Computed values

Q: What does r2SCAN give for KSn₂ (space group P6₃/mmc)?
A: The interband ε2 (0.5 eV) is 75, the interband ε2 (0.75 eV) is 60, the interband ε2 (1 eV) is 36, the interband ε2 (1.25 eV) is 27, the interband ε2 (1.5 eV) is 20 and the interband ε2 (2 eV) is 13.

Task: estimate the r2SCAN result for Y₄Au₂In₅ (space group P2/m).
Answer: interband ε2 (3 eV) 13 and interband ε2 (5 eV) 5.8

Task: estimate the r2SCAN+rVV10 result for ZrTe2 (space group P63mc).
Answer: interband ε2 (3 eV) 5.6 and interband ε2 (5 eV) 9.1

Task: estimate the r2SCAN result for NbV₆W₅ (space group Immm).
Answer: interband ε2 (0.5 eV) 37, interband ε2 (0.75 eV) 21, interband ε2 (1 eV) 22, interband ε2 (1.25 eV) 22, interband ε2 (1.5 eV) 23 and interband ε2 (2 eV) 25